Simulation summary

Crystal	Case	Functional	Remark	Initial-state O 1s binding-energy shift (relative to its element's mean in the defect-free film) [eV]	Initial-state O 1s binding-energy shift (relative to the same atom without the defect) [eV]
amorphous InGaZnO4 of low density (5.53 g/cm³)	O atom (bonded to 2 In and 2 Zn; 3.47 Å from the defect) at an O vacancy (charge 0; the missing O was bonded to 1 Ga and 2 Zn; nearest metals Ga at 1.4 Å, Zn at 1.8 Å, Ga at 2.9 Å, Zn at 3.1 Å and Ga at 3.8 Å)	r²SCAN	not checked against measurements; a learned potential made the glass; with the core hole its sign may differ	0.19	-0.32